Computed values

Formula & Symmetry & System & Method & Remark & Result \\
\hline
gas-phase formation of Si(NH$_{2}$)$_{2}$(OCH$_{3}$)$_{2}$ and CH$_{3}$OH from Si(NH$_{2}$)(OCH$_{3}$)$_{3}$ and NH$_{3}$ by protonolysis & - & - & CCSD(T)//ωB97X-D3(BJ) & the same calculation in ωB97M-V missed its lab check on activation energies & ΔH‡(298 K) relative to separated reactants on the singlet surface 110.3 kJ mol⁻¹ \\
amorphous indium-gallium oxide (1:2 In:Ga) & - & Ga atom (bonded to 4 O; 2.76 Å from the defect) at interstitial H (charge -1; as a hydroxyl; nearest metals Ga at 2.4 Å, Ga at 2.5 Å, Ga at 2.8 Å, In at 2.9 Å and In at 3.2 Å) & HSE06 on r2SCAN geometries & such values missed their lab check; a learned potential made the glass; metals trap two of the electrons, and in HSE06 such forms are almost never as stable as charge +1; includes a lasting rearrangement of the glass & ⁷¹Ga C_Q 20.2 MHz \\
aqueous-phase scission of the gallium–arsenic bond in Ga(OH)$_{2}$(H$_{2}$O)-AsH$_{2}$ (a molecular model for GaAs) by HF & - & 1 further explicit water, etchant at 1 mol/L, a path on which the metal first binds the new group & LC-ωPBE-D3(BJ)/SMD//B3LYP-D4 & this method missed its lab check; the change with temperature is unreliable; the metal has fewer neighbors than in many solids, so may react far more easily than its film; the metal may hold too few waters; ωB97M-V's barriers on metals are below measured ones & log₁₀(k$_{TST}$/s⁻¹) per bond (80 °C, [etchant] = 1 M) 3.9 \\
MoOCl$_{4}$* dissociation to MoOCl$_{3}$* + Cl* on CH$_{3}$/Mo(321) with 7.2 CH$_{3}$ species/nm² & - & 1.11 nm² cell & RPBE//rev-vdW-DF2 & the saddle has no imaginary mode on a rigid slab; the layer rearranges into a higher form than its reference, and a lower one may exist; the search may have missed a lower arrangement of the layer & transition-state destabilization relative to the clean surface, both energies referenced to the gas (positive = less stable) 5.10 eV \\
reaction Zn(C2H5)2(g) + 1/2 [NiCl2]2(g) → Ni(s) + ZnCl2(g) + C2H4(g) + C2H6(g) & - & - & ωB97M(2) with measured sublimation enthalpies & the same calculation in ωB97M-V missed its lab check & ΔH_298K for the reaction -1.93 eV \\
adsorbate-free CoSi$_{2}$(111) cut to expose an intact Si-Co-Si sandwich layer & - & I atom (bonded to Si, and to Co of the surface) of intact adsorbed SiI4, coverage 0.91 per nm² & r2SCAN ΔSCF on r2SCAN+rVV10 geometries & not checked against measurements; at best metastable, as a reacted form is lower & ΔBE(I 3d5/2) vs. I bonded to Si in SiI$_{4}$(g) (adsorbate-free surface work function Φ added) -1.16 eV; I 3d5/2 BE shift, initial-state part (adsorbate-free surface WF added, reference: I bonded to Si in gas-phase SiI$_{4}$) 1.47 eV; I 3d5/2 BE shift due to final-state effects, referenced to I bound to Si in SiI$_{4}$ vapor (WF of the adsorbate-free surface added to the BE) -2.63 eV \\
Ni2Si & Pnma & Bi on Ni's site, the lowest of the inequivalent sites, rich limits set by the pure elements or spontaneous vacancies, ignoring other compounds & RPBE on r2SCAN geometries & not checked against measurements & solution energy of Bi under Ni-rich conditions, relative to bulk Bi 5.20 eV; solution energy of Bi under Si-rich conditions, relative to bulk Bi 4.43 eV \\
amorphous indium-zinc oxide (5:1 In:Zn) & - & In atom (neighbours O at 2.10, 2.12, 2.15, 2.18 and 2.23 Å; nearest metal In at 3.04 Å; 2.2 Å from the defect) at an O vacancy with one H 3.6 Å away (charge 0; as H on metal; the missing O was bonded to 4 In; the metals nearest to the vacant site are In at 2.0 Å, In at 2.2 Å, In at 2.4 Å, In at 2.5 Å and In at 3.5 Å) & r2SCAN & a learned potential made the glass; it may ionize in a larger cell; this form is never the stable one in HSE06 & s-channel spin population in the atom's projector augmented-wave sphere 0.026 electrons; p-electron spin moment of the atom within its PAW sphere 0.026 electrons; d-projected spin population within the atomic PAW sphere 0.009 electrons \\